substitutional Fe on an Ga site near the amorphous Al₂O₃/amorphous InGa₃Zn₂O₈ interface, 0.4 Å into the amorphous InGa3Zn2O8 from interface 1, at a site bonded to 4 O
functional: HISS
remark: one site in one model; the glass itself may hold the carrier; includes a wider rearrangement of the stack; not converged with the cell's size; an unsure charge correction
(+3/+2) charge transition level above the VBM of amorphous InGa₃Zn₂O₈: 0.99 eV

oxygen interstitial near the heterointerface of an amorphous HfO₂ film on amorphous InGa₃Zn₂O₈, 0.7 Å into the amorphous HfO2 from interface 1, bonded to 1 O at charge +2, bonded to 2 Hf + 2 Zn at charge -2
functional: TASK
remark: one site in one model; the glass itself may hold the carrier; not converged with the cell's size; its depth differs with its charge; the same calculation in HSE06 missed its lab check
(+2/+1) charge transition level above the VBM of amorphous InGa₃Zn₂O₈: 0.67 eV